DFT results

(11-20)-oriented hexagonal tantalum disilicide surface, slab thickness = 7.9 Å by DFT-LDA => density of states within about 0.2 eV of the Fermi level 0.514 states/eV per atom
(100)-oriented LaMnTiGe2 surface (space group I-4m2, no. 119), slab thickness = 8.1 Å by DFT (PBEsol) (remark: doubtful) => density of states within about 0.2 eV of the Fermi level 0.777 states/eV per atom, spin polarisation near the Fermi level -15.39 %, largest spin moment on one atom 2.873 μB
TiIn3Al4N8 (space group P3m1, no. 156) by r2SCAN meta-GGA => formation energy -0.9 eV/atom
ordered Cd0.2Zn0.8S0.4Te0.6 (space group Cm, no. 8), neutral Zn vacancy (V_{Zn}) (site 1 of 4), relative to the pure elements, supercell of 30 atoms by r2SCAN meta-GGA => formation energy 2.7 eV
Sr2NiCuP2 (space group P-6m2) by r2SCAN meta-GGA => volume 20 Å³/atom
Mn4FeAl5 (space group P4/mmm, no. 123) by r2SCAN meta-GGA => density of states within about 0.2 eV of the Fermi level 0.605 states/eV per atom, spin polarisation near the Fermi level -47.86 %, largest spin moment on one atom 2.634 μB
Ag6InSb (space group P4/mmm), Au substituting for Ag (next to 8 Ag, 2 In and 2 Sb), 1 in 24 by HISS => density of states within about 0.4 eV of the Fermi level 0.220 states/eV per atom
Pd6Al5 (space group Immm, no. 71) by DFT (PBEsol) => formation energy -0.8 eV/atom
(010)-oriented Zr4BTe4 surface (space group C2/m, no. 12), slab thickness = 5.6 Å by HSE06 hybrid DFT => work function 4.0 eV
LaIrPd (space group Imma, no. 74) by PBEsol+DMFT => computed band gap 0.0 eV
(110)-oriented Pb4CdS5 surface (space group I4, no. 79), slab thickness = 12.9 Å by HSE06 hybrid DFT => computed band gap 2.0 eV
Li2CuRhO4 (space group P2/m, no. 10) by PBEsol+DMFT => largest lasting moment of a d shell in the paramagnet 0.606 μB, largest instantaneous moment of a d shell 1.368 μB
N2H3I3 (space group P2_1/m, no. 11), neutral I vacancy (V_{I}) (site 2 of 3), 32-atom host supercell by PBEsol+D3(BJ) => net spin moment of the cell 1 μB, largest spin moment on one atom 0.525 μB
Ba2SrMgO (space group P4/mmm, no. 123), Y at the Ba position (Y_{Ba}), 1 in every 12 substituted by DFT (PBEsol) => substitution energy -0.2 eV
(10-11)-oriented ScCr6Ge6 surface (space group P6/mmm, no. 191), slab thickness = 7.6 Å by DFT-LDA (remark: doubtful: it includes the strain energy of another functional's geometry) => surface energy 2.3 J/m2
CsRb2Ag3As2 (space group R-3m) by DFT (PBEsol) => bulk modulus 24 GPa
(101)-oriented Sc4IrBi2 surface (space group I4/mcm, no. 140), slab thickness = 12.3 Å by HSE06 hybrid DFT => density of states within about 0.2 eV of the Fermi level 0.382 states/eV per atom
Ca2RuCuO6 (space group R3, no. 146) by WC => largest spin moment on one atom 0.860 μB
(100)-oriented HfNbSn surface (space group I4/mmm, no. 139), slab thickness = 8.0 Å by r2SCAN meta-GGA => work function 4.3 eV
Ta3Si (space group P1, no. 1) by HSE06 hybrid DFT => density of states within about 0.4 eV of the Fermi level 0.472 states/eV per atom
ordered Zn2.5Cd0.5BPO7 (space group P1, no. 1) by SevenNet-l3i5 (machine-learned potential) => formation energy -1.9 eV/atom
ordered Mg0.5Cd0.25Hg0.25Se (space group P3m1, no. 156), Li at the Cd position (Li_{Cd}), 1 in every 4 substituted by r2SCAN+D3(BJ) => substitution energy 0.0 eV
(10-11)-oriented RuRh4 surface (space group R-3m, no. 166), slab thickness = 6.9 Å by r2SCAN meta-GGA => density of states within about 0.2 eV of the Fermi level 1.388 states/eV per atom
(110)-oriented MgNiN surface (space group P4/mmm, no. 123), slab thickness = 13.2 Å by HSE06 hybrid DFT => magnetic moment 0.3 μB/atom
KAgOsCl6 (space group P312, no. 149), Se at the Cl position (Se_{Cl}), 1 in every 18 substituted by DFT (PBEsol) => net spin moment of the cell 5 μB, largest spin moment on one atom 1.075 μB
Cs2KRhF6 (space group Fm-3m, no. 225), Ba at the K position (Ba_{K}), 1 in every 4 substituted by r2SCAN meta-GGA => substitution energy -1.1 eV
rock-salt hafnium monocarbide, Gd at the Hf position (Gd_{Hf}), 1 in every 16 substituted by r2SCAN meta-GGA => substitution energy 2.7 eV
(11-20)-oriented hexagonal cesium vanadium trichloride surface (space group P6_3/mmc, no. 194), slab thickness = 14.4 Å by mBEEF (remark: not the ground state) => electron affinity 2.5 eV
La3CrAlS7 (space group P63), neutral O interstitial, 24-atom cell by r2SCAN+rVV10 => net spin moment of the cell 8 μB, largest spin moment on one atom 3.512 μB
(100)-oriented ordered InAs0.2Sb0.8 surface (space group I-4, no. 82), slab thickness = 15.2 Å by r2SCAN+D4 => computed smallest direct gap 0.888 eV
dizirconium silicide (space group I4/mcm, no. 140), Nb at the Zr position (Nb_{Zr}), 1 in every 16 substituted by HSE06 hybrid DFT => density of states within about 0.4 eV of the Fermi level 0.363 states/eV per atom
A15 Nb3Pt, Ni at the Pt position (Ni_{Pt}), 12.5% Ni-doped by DFT (PBEsol) (remark: doubtful: the average over energy may be far from the value at the Fermi level itself, and can even change the other way) => density of states within about 0.4 eV of the Fermi level 1.094 states/eV per atom